DFT results

crystal & space group & case & theory & remark & result & lab value \\
\hline
cation-ordered rock-salt Li$_3$NbO$_4$ & - & - & HSE06 & - & magnetic moment per atom 0.00 μB per atom & - \\
Pt$_2$SnBi$_3$ & P2$_1$ & - & r2SCAN+rVV10 & - & volume 24.8 Å^3/atom & - \\
NdOSe & Cmce & - & the Bethe-Salpeter equation (on r2SCAN's bands) & - & S$_1$ exciton binding energy (BSE) 0.195 eV; E(S$_1$) − E(T$_1$) 159.6 meV; E(first non-dark singlet) − E(S$_1$) 0.000 meV & - \\
YCuSb$_2$ & P4/nmm & - & r2SCAN+rVV10 & - & magnetic moment per atom 0.00 μB per atom & - \\
KTiNbO$_5$ & Pnma & (001)-oriented surface & r2SCAN+rVV10 & - & valence band maximum below the vacuum level 6.15 eV & - \\
RbAgO & I4/mmm & - & r2SCAN, of the electrons alone, at long wavelengths & - & birefringence magnitude 0.211; index of refraction (n) 1.885 & - \\
Ni4Si & I4/m & - & r2SCAN & - & volume 10.4 Å^3/atom & - \\
Cs$_4$Pt$_3$Hg$_{10}$ & I4/mmm & - & r2SCAN & - & magnetic moment per atom 0.00 μB per atom & - \\
SnGeS$_3$ & P2$_1$/c & - & r2SCAN+rVV10 & - & incompressibility 19 GPa & - \\
Hf2AlC MAX phase & P63/mmc & (10-10) surface & PBEsol & - & γ$_{surf}$ 2.08 J/m2 & - \\
Ag$_2$BeSnS$_4$ & I$\bar{4}$2m & - & r2SCAN+rVV10 & without LO-TO splitting & highest phonon wavenumber at q = 0 (without LO–TO splitting) 553 cm⁻¹ & - \\
ScAl2CON & R-3m & - & r2SCAN & - & maximum directional lattice thermal conductivity at 300 K from the Boltzmann transport equation with r2SCAN 32.50 W m⁻¹ K⁻¹ & - \\
ThTa2O7 & C2/m & - & G0W0@r2SCAN, with spin-orbit coupling where it matters, averaged at 300 K, over all directions & - & average electron effective mass m$_e$* from G0W0 0.86 m₀ & - \\
CaY$_2$Te$_4$ & P2/m & - & r2SCAN+rVV10 & - & volume 34.2 Å^3/atom & - \\
RbAg$_3$Al$_2$ & Cmcm & - & r2SCAN & - & ρ 5.57 g/cm^3; E$_{hull}$ (compound itself excluded from the hull) -25 meV/atom; cohesive energy E$_c$ 2.86 eV atom⁻¹; density of states at the Fermi level 0.26 per eV per atom & - \\
Ca$_3$CdO$_4$ & Cmmm & - & r2SCANh & - & static k value 14.2 & - \\
HfGeO4 & I41/a & - & DD-RSH-CAM with spin-orbit coupling & - & calculated band-gap energy 7.49 eV & - \\
HfN & P6$_3$/mmc & - & r2SCAN & - & formation enthalpy -1.92 eV atom⁻¹ & HfN (Fm-3m): formation enthalpy -368.84 kJ/mol (298 K) \\
BaSr2Y2Cu2PtO10 & C2/m & temperature: 300 & Boltzmann equation in the hybrid HSE06 & - & mean relative phonon linewidth at 300 K (BTE, HSE06) 10.15 % & - \\
ordered In$_{1.5}$Ga$_{0.5}$O$_3$ & Ia$\bar{3}$ & - & r2SCAN & - & volume 12.3 Å^3/atom & - \\
CaAg$_2$Si$_2$ & I4/mmm & (101)-oriented surface & r2SCAN & - & γ$_{surf}$ 1.06 J/m2 & - \\
Ho$_4$BBr$_5$ & C2/m & - & r2SCAN+rVV10 & - & ρ 6.79 g/cm^3; E$_{hull}$ (compound itself excluded from the hull) 2 meV/atom; density of states at the Fermi level 0.37 per eV per atom & - \\
La2IrGa & P21/m & - & r2SCAN & - & magnetic moment per atom 0.00 μB per atom & - \\
TiW$_7$ & P4/mmm & - & optB86b-vdW & - & ρ 17.56 g/cm^3; E$_{hull}$ (compound itself excluded from the hull) 0 meV/atom; density of states at the Fermi level 0.40 per eV per atom & - \\